At the r²SCAN level, YWO4 [Cmmm] (-1% biaxial strain in the (001) plane) shows a volume of 13 Å3/atom. At the HISS level, PtAg2 [Cmcm, orthorhombic] shows an electronic density of states near the Fermi level (within about 0.2 eV) of 0.186 states/eV per atom.